Calculated properties

[r2SCAN] rhodium aluminide (Pm-3m, No. 221), yttrium diffusion by exchange with a vacancy, substitutional on the Al site, paired with V_Al: QTAIM charge of Y in the ground-state configuration = 1.56 e, Y magnetic moment in the lowest-energy configuration = 0 Bohr magnetons, relaxation volume Ω_rel of the lowest-energy state = 7.2 Å³, shortest Y–Rh interatomic distance in the most stable configuration = 2.64 Å, shortest Y–Al interatomic distance in the most stable configuration = 3.03 Å
[HSE06] MgO (Fm-3m), Ga on Mg's site next to Ti on Mg's site, in its lowest form at each charge (remark: not checked against measurements): trap level Et − Ev (+/-) = 5.58 eV, pressure derivative of the (+1/-1) level position above the valence-band maximum = 41 meV/GPa, pressure derivative of the (+1/-1) level depth below the conduction-band minimum = 23 meV/GPa
[harmonic transition-state theory on r²SCAN+rVV10//rev-vdW-DF2] reaction NiCp(NO)* → Ni(cyclo[CCHCHCHCH])(NO)* + H* on Ni/Si-terminated NiSi(111) precovered with 2.6 H per nm², simulation cell of 1.16 nm² in the surface plane (remark: the same calculation in rev-vdW-DF2 missed its lab check on clean surfaces' barriers; the layer rearranges into a higher form than its reference, and a lower one may exist; may be too fast, as any rise to the separated fragments isn't counted): log10 k_fwd (s⁻¹) at 200 °C = -3.0, log10 k_fwd (s⁻¹) at 300 °C = -0.1, log10 k_fwd (s⁻¹) at 400 °C = 1.9, log10(sr) at 300 °C, with sr the reactive sticking coefficient without blocking by the layer = 0.0
[HISS] an O dangling bond (backed by one Hf) with added H near the interface of amorphous HfO2 on monolayer MoS2, 2.0 Å into the amorphous HfO2 from interface 1 (remark: one site in one model; a lower structure may be missing; not checked against measurements): dissociation energy for release of a free H atom, defect charge q = 0 in both initial and final states = 5.33 eV, energy to remove the bound H as a free atom, with EF at the VBM of monolayer MoS2 = 4.30 eV, Eb relative to an isolated H atom (positive if bound), EF at midgap of monolayer MoS2 = 5.26 eV, ΔEb (positive if bound) vs. a free H atom, EF = Ec of monolayer MoS2 = 4.19 eV
[r²SCAN ΔSCF on r²SCAN+rVV10 geometries] non-crystalline HfO2 carrying 6.7 fluorine atoms per nm² of surface, N atom (bonded to 2 C and Hf, and to Hf of the surface; one of 2 alike) of intact adsorbed HfCp(NMe2)3, surface coverage 0.84 nm⁻² (remark: not checked against measurements; one small patch, and a learned potential made the glass; the surface is metastable, as it has a lower form): nitrogen 1s core-electron binding-energy shift relative to N bonded to 2 C and Hf in gaseous HfCp(NMe2)3, averaged over 3 such atoms = 1.03 eV, initial-state N 1s chemical shift relative to N bonded to 2 C and Hf in gaseous HfCp(NMe2)3, averaged over 3 such sites = 2.09 eV, final-state contribution to the N 1s core-level shift vs. N bonded to 2 C and Hf in gas-phase HfCp(NMe2)3, averaged over 3 such atoms = -1.06 eV
[r²SCAN+rVV10] Zr-site-substituted SrZrO3 in the perovskite structure (1 C per 8 f.u.), fully relaxed, space group P1 (remark: not checked against measurements): effective coordination number (ECoN) of Zr = 5.6, maximum displacement of zirconium atoms from their ideal sites = 0.15 Å, avg. bond distance for C = 1.293 Å, shortest C–ligand distance = 1.288 Å, effective coordination number (ECoN) of C = 3, maximum displacement of carbon atoms from their ideal sites = 1.18 Å
[r²SCAN on HSE06 geometries] diamond cubic Si (Fd-3m), S on Si's site next to Se on Si's site, charge +1, spin 1/2, about C3v symmetry, nucleus: Si with 1 S at 2.29 Å and 3 Si at 2.33 to 2.36 Å, with the most spin, mean of 3 alike (remark: probably depends on the cell's size; sensitive to the k-mesh): site spin magnetisation (Voronoi-cell integration) = 0.058 electrons
[r²SCAN+rVV10//rev-vdW-DF2] the reaction Cu(hfac)* → Cu* + hfac* on Al/Cu-terminated θ-CuAl2(101), hfac: hexafluoroacetylacetonate (remark: this method puts whole depositions too far uphill; the surface itself rearranges): energy change of the surface reaction, each species adsorbed on its own = -0.02 eV
[ωB97M-V//ωB97X-D3(BJ)] entrance-channel complex of the gas-phase MoCl4 + GeH3 → MoCl3 + GeH3Cl abstraction, quartet state (remark: not checked against measurements): enthalpy change from the free reactants at 298 K = -46.9 kJ/mol
[ωB97M-V/C-PCM//B3LYP-D4] HF2⁻/NH4⁺ etching of the Ge-H bond of GeH3-H in water, direct mechanism with no adduct intermediate, 3 additional explicit waters, preformed etchant complex at 1 mol/L (remark: this method missed its lab check; ωB97M-V's barriers for Ge and SiGe are far above those from measured etch rates): maximum Gibbs energy rise from the reactants or any minimum to a later transition state at 25 °C = 129.7 kJ/mol, log10 of the reaction rate per bond in 1/s from the Eyring equation at 25 °C with the preassociated etchant complex at 1 M = -9.9
[r2SCAN] amorphous In-Ga oxide (In:Ga = 3:1), O atom (bonded to 2 In and 2 Ga; 2.95 Å from the defect) at interstitial H (charge -1; as a hydroxyl; nearest metals Ga at 2.3 Å, Ga at 2.4 Å, In at 2.8 Å, In at 3.0 Å and In at 3.1 Å) (remark: such values missed their lab check; a learned potential made the glass; it may ionize in a larger cell; metals trap two of the electrons, and in HSE06 such forms are almost never as stable as charge +1; the sign means little, as η is near 1): ¹⁷O quadrupolar coupling constant C_Q = 2.17 MHz, asymmetry ηQ of the quadrupole coupling tensor = 0.99
[harmonic transition-state theory on RPBE//rev-vdW-DF2] CH3CH2I* dissociation to CH2CH2I* and H* on the PhEt-covered Mo(110) surface (1.7 PhEt/nm²), 1.75 nm² cell, PhEt: ethylbenzene (remark: the layer rearranges into a higher form than its reference, and a lower one may exist; the search may have missed a lower arrangement of the layer; the saddle is mainly another motion than the bond's breaking; may be too fast, as any rise to the separated fragments isn't counted; a reactant or product has no intact minimum; further bonds break past the saddle): log10 k_fwd (s⁻¹) at 200 °C = 6.4, log10 k_fwd (s⁻¹) at 300 °C = 7.4, log10 k_fwd (s⁻¹) at 400 °C = 8.2
[r²SCAN+rVV10//rev-vdW-DF2] AlI3_ad on the mixed Al–Co termination of CoAl(110) already covered by Co adatoms at an areal density of 17.6 nm⁻², simulation cell of 0.91 nm² in the surface plane (remark: the same calculation in rev-vdW-DF2 missed its lab check on clean surfaces; the energy of spin polarization is rev-vdW-DF2's; a pose with a barely broken bond is lower; close to its periodic image, so may depend on the cell's size; an adsorbate has partly split; an adsorbed state may be short-lived; it may split as it lands; a ligand has nearly left the adsorbed molecule; the slab's lower magnetic state isn't used): energy of adsorption (negative = exothermic) = -4.80 eV
[DD-PBE0 on HSE06 geometries] m-zirconium dioxide, pair made of a lanthanum-on-zirconium substitution and a gallium-on-zirconium substitution, charge -1, spin 1/2, about C1 symmetry, nucleus: Zr with 7 O at 2.02 to 2.34 Å, 2.14 Å from the atom with the most spin (remark: this charge is never the stable one; the isotropic part lacks core polarization): ⁹¹Zr anisotropic hyperfine coupling constant b (A∥ = a + 2b) = -1.13 MHz
[r2SCAN] HfSiO4 (I41/amd), F on O's site next to a vacancy of O, charge -1, Cs symmetry, atom: the defect's F, with 2 Hf, 1 O and 1 Si as neighbours: on-site force constant along the stiffest axis (all other atoms fixed) = 14.3 eV/Å², second-largest eigenvalue of the single-atom Hessian (all other atoms frozen) = 8.44 eV/Å², lowest eigenvalue of the single-atom Hessian (all other atoms frozen) = 2.38 eV/Å²
[rev-vdW-DF2//r²SCAN+rVV10] otherwise H-passivated 3C-SiC(001)-2×1, reaction C3H8(g) → CH(CH3)2* + H* (dissociative adsorption) at the two atoms of one dimer (bare Si and bare Si), 1.52 nm² slab cell (remark: not checked against measurements): ΔE_ads before reaction (negative if bound) = -0.35 eV, reaction energy with the separated reactants as the zero of energy, to the product = -2.38 eV
[HSE06] ordered Hf0.5Zr0.5O2 (Pc, No. 7), pair made of a scandium-on-hafnium substitution and a carbon-on-oxygen substitution, polar orthorhombic phase, Hf and Zr in alternate (001) planes, charge 0, spin 1/2, on the O site with 2 Hf and 1 Zr at a mean 2.11 Å, about C1 symmetry, nucleus: Zr with 6 O at 2.04 to 2.34 Å and 1 C at 2.36 Å, 2.36 Å from the atom with the most spin (remark: this charge is never the stable one; the isotropic part is numerically unsure by about 3 MHz; the isotropic part lacks core polarization): isotropic hyperfine parameter a for zirconium-91 = -80.8 MHz
[binary-encounter-Bethe (BEB) theory on G0W0 levels//ωB97X-D3(BJ)] gaseous c-C3F6, name: hexafluorocyclopropane (remark: not checked against measurements): total cross section for ionization by electron impact at 15 eV = 0.229 Å², total cross section for ionization by electron impact at 20 eV = 1.24 Å², total cross section for ionization by electron impact at 30 eV = 4.55 Å², total cross section for ionization by electron impact at 50 eV = 8.52 Å², total cross section for ionization by electron impact at 70 eV = 10.3 Å², total cross section for ionization by electron impact at 100 eV = 11.2 Å²
[HSE06] oxygen vacancy in amorphous In–Sn–Zn–O (In:Sn:Zn = 3:1:2) (remark: a learned potential made the glass; not checked against measurements; the RPA puts such levels lower in energy; some of its traps are shallow in r2SCAN, and may ionise in a larger cell; leaves out sites that trap nothing; at some sites another trap is over 1 eV lower): σ[ε(+2/0)], site-to-site = 0.25 eV, σ of ε(+2/0) over sites, after any downhill hop at each charge = 0.28 eV, site-to-site standard deviation of the ε(+2/0) charge-transition level, both charge states at the same site = 0.24 eV
[HISS + one-dimensional multiphonon theory with HSE06 coupling] wurtzite GaN (P63mc), Li on Ga's site next to Zn on Ga's site, net spin 1 μB at charge 0 and 2 μB at charge -1, in a metastable form at charge -1 (remark: such values missed their lab check badly, and real capture can be far faster): direct non-radiative multiphonon capture cross-section for electrons at 300 K, defect initially in charge state 0 = 3.3e-14 cm²
[optB88-vdW//rev-vdW-DF2] Zr(cyclo[C(CH3)CHCCHCH])(MeCp) adsorbed on Al-terminated D023-ZrAl3(110) (remark: the same calculation in rev-vdW-DF2 missed its lab check; an adsorbate's ring lies on the surface, and has nearly left its metal): ΔEf (vs. Zr(s), CH4(g), H2(g)) = 9.42 eV
[rev-vdW-DF2] dissociation of adsorbed CO into adsorbed C and O atoms on the Al/Ru-terminated RuAl(110) surface (remark: not checked against measurements): energy change of the surface reaction, each species adsorbed on its own = -0.01 eV
[harmonic transition-state theory on optB88-vdW//rev-vdW-DF2] SiHI3* → SiHI2* + I* on the Si/Ti-terminated C54-TiSi2(131) surface (lattice parameters a < b < c) (remark: the same calculation in rev-vdW-DF2 missed its lab check on barriers; it probably has a faster way to split; further bonds break past the saddle): log10 k_fwd (s⁻¹) at 200 °C = 12.3, log10 k_fwd (s⁻¹) at 300 °C = 12.3, log10 k_fwd (s⁻¹) at 400 °C = 12.4, base-10 logarithm of the per-site reverse rate constant in s⁻¹ at 300 °C and unit coverages = 3.4, reactive sticking coefficient at 300 °C (log10) = 0.0
[r2SCAN] amorphous Ga-Zn-O with Ga:Zn = 1:1, O atom (bonded to 2 Ga and 1 Zn; to 2 Ga and 2 Zn without the defect; 3.06 Å from the defect) at an O vacancy holding one H (charge +1; as H on metal; the missing O was bonded to 2 Ga and 1 Zn; nearest metals Ga at 1.6 Å, Ga at 2.0 Å, Zn at 2.5 Å, Zn at 3.1 Å and Zn at 3.3 Å) (remark: not checked against measurements; a learned potential made the glass; without the cell's charged background, about 0.2 eV higher per unit of positive charge; with the core hole its sign may differ): initial-state chemical shift of the O 1s binding energy from its mean in the defect-free film = -0.23 eV, initial-state chemical shift of the O 1s XPS binding energy from the same atom's defect-free value = -0.71 eV